{"compound": "amorphous ternary oxide containing indium and gallium in a mole ratio of 1 to 1", "system": "In atom (bonded to 5 O at 2.07 to 2.23 Å) (the lower in coupling of 2 such), defect-free quenched configuration #3", "method": "DFT (r2SCAN)", "remark": "such values missed their lab check, which had only other elements; a learned potential made the glass", "quadrupole coupling C_Q of ¹¹⁵In [MHz]": -252, "field-gradient asymmetry η": 0.33}
{"compound": "amorphous In-Ga-Zn-O (In:Ga:Zn = 2:1:2)", "system": "O atom (neighbours Ga at 1.97 Å (which has 5 O), Ga at 2.07 Å (4 O), Zn at 2.14 Å (4 O), In at 2.14 Å (4 O); 2.35 Å from the defect) with the most spin in its sphere at an O vacancy (charge +1; the missing O was bonded to 1 In, 1 Ga and 1 Zn; nearest metals Ga at 1.7 Å, Zn at 1.9 Å, In at 2.1 Å, Zn at 3.3 Å and In at 3.4 Å)", "method": "LAK on r2SCAN geometries", "remark": "a learned potential made the glass; this form is never the stable one in HSE06", "net s spin on the atom (in its PAW sphere) [electrons]": 0.011, "net p spin on the atom (in its PAW sphere) [electrons]": 0.083}
{"compound": "gas-phase reaction SiH3(CF3) → SiH3 + CF3", "method": "PBE0-D3(BJ)", "Si-C distance to the leaving ligand in the reactant [Å]": 1.933, "total Wiberg-Mayer bond order to the leaving ligand": 0.84, "relaxed force constant of the bond that breaks [N/m]": 256, "Bader charge on the leaving ligand in the reactant [e]": -0.75, "electronic dissociation energy to unrelaxed fragments [kJ/mol]": 363}
{"compound": "D022 Al3Hf(112) with one adsorbed F atom per cell", "system": "simulation cell covering 116 Å² of surface", "method": "PBEsol + Boltzmann transport", "remark": "the same calculation in r2SCAN missed its lab check on pure metals", "diffuseness 1 - p of electron scattering (share of drift momentum lost, 0 if specular)": 0.851, "added resistivity times thickness per surface of a thick film (averaged over current directions) [μΩ cm nm]": 22.51, "added resistivity times thickness per surface of a thick film (current along [11-1]) [μΩ cm nm]": 27.57, "added resistivity times thickness per surface of a thick film (current along [1-10]) [μΩ cm nm]": 17.46, "diffuse-scattering cross-section per defect [Å²]": 16.1, "rise in resistivity times thickness over the clean surface's, scaled to one defect per nm² [μΩ cm nm]": 4.25}
{"compound": "aqueous Si(OSiH₃)₂(NH₂)-NHSiH₃ + HF + H₃O⁺ reaction (Si–N cleavage, silicon oxynitride cluster model)", "system": "associative route in 1 M pre-associated etchant with 3 extra explicit solvent waters", "method": "r2SCAN-D4/SMD//B3LYP-D4", "remark": "this method missed its lab check", "Gibbs energy of the third intermediate relative to the separated reactants (adduct, 25 °C) [kJ/mol]": -68.7, "Gibbs energy of the fourth transition state relative to the separated reactants (Si-N breaks, 25 °C) [kJ/mol]": -39.8, "Gibbs energy of the product complex relative to the separated reactants (25 °C) [kJ/mol]": -100.3}
{"compound": "AlH₃ adsorbate on Co(0001)", "method": "RPBE//rev-vdW-DF2", "remark": "the same calculation in rev-vdW-DF2 missed its lab check on binding energies; some starts fell apart, so it may be short-lived", "harmonic free energy of adsorption at 10 Pa (200 °C) [eV]": -0.43, "harmonic free energy of adsorption at 10 Pa (300 °C) [eV]": -0.19, "harmonic free energy of adsorption at 10 Pa (400 °C) [eV]": 0.05}
{"compound": "CH₃C(CH₃)C(CH₃)CH₃ adsorbate on Ru(0001)", "method": "rev-vdW-DF2", "zero-point energy change on adsorption [eV]": -0.06, "net Bader charge on the adsorbate [e]": -0.15, "work function change on adsorption (one adsorbate per 1.02 nm²) [eV]": -1.24, "highest harmonic wavenumber of the adsorbate [cm-1]": 3029}
{"compound": "free-standing (100) film of 5 cation layers cut from body-centred tetragonal (P42/mnm) ZnO", "system": "indices in the a, b, c = 5.5, 5.5, 3.3 Å setting, adsorbate-free", "method": "r2SCAN on r2SCAN+rVV10 geometries", "remark": "not checked against measurements", "surface energy (mean of both faces) [J/m²]": 0.8, "energy relative to the bulk wurtzite (P63mc) phase [meV per cation]": 236.9, "energy of the crystal that it was cut from relative to the bulk wurtzite (P63mc) phase [meV per cation]": 65.5, "magnitude of the difference between its faces' vacuum levels [eV]": 0.00}
{"compound": "aqueous reaction with reactants HF and GeH₂(GeH₃)₂ and products GeH₂F(GeH₃) and GeH₄", "system": "undissociated solutes at 1 mol L⁻¹ in pure water, no explicit solvent molecules", "method": "ωB97M-V/SMD//B3LYP-D4", "remark": "checked against only a few measurements; the continuum hydrates HF too weakly", "Gibbs energy of reaction at 25 °C [kJ/mol]": -25.9, "electronic energy of reaction [kJ/mol]": -13.9}
{"compound": "amorphous TiO₂ with 4.1 OH/nm²", "system": "reaction O-H* + Ti(NMe2)4 → O-Ti(NMe2)3* + HNMe2 (Ti(NMe2)4 = tetrakis(dimethylamido)titanium) at a full inhibitor layer of butanethiol (bound by BuSH + OH* → C4H9S* + H2O; 2.7 per nm²), less one molecule per cell,, A = 1.46 nm², P = 10 Pa", "method": "transition-state theory on optB88-vdW//r2SCAN+rVV10", "remark": "not checked against measurements; one patch of a glass that a learned potential made; with estimated vibrations", "Arrhenius activation energy of the reaction from the adsorbed state (250 °C) [eV]": 0.37, "log10 of the rate constant of the reaction from the adsorbed state in s⁻¹ (250 °C)": 9.5, "log10 of the reverse rate constant in s⁻¹ (250 °C)": 7.2, "log10 of the reaction probability per collision (250 °C)": 0.0}
{"compound": "quartz (SiO₂)", "space_group": "P3₂21", "system": "fluorine substitutional on oxygen neighboring a hafnium substitutional on silicon, charge -1, atom: O with 1 Si at 1.60 Å and 1 Hf at 1.95 Å, 1.9 Å from the defect", "method": "r2SCAN ΔSCF", "remark": "such values missed their lab check", "core-level O 1s binding-energy shift (relative to the perfect crystal) [eV]": -2.09, "initial-state part of the O 1s shift (relative to the perfect crystal) [eV]": -1.48, "final-state (screening) part of the O 1s shift (relative to the perfect crystal) [eV]": -0.61}
{"compound": "amorphous Al2O3 with 7.2 OH per nm²", "system": "MoOF4 adsorbed on a full inhibitor layer of (dimethylamino)trimethylsilane (bound by SiMe3(NMe2) + H* → SiC3H9* + C2H7N; 2.7 per nm²), less one molecule per cell,, 1.11 nm² cell", "method": "rev-vdW-DF2//r2SCAN+rVV10", "remark": "not checked against measurements; one patch of a glass that a learned potential made; the slab has a lower form", "molecular adsorption energy (negative if bound) [eV]": -1.22}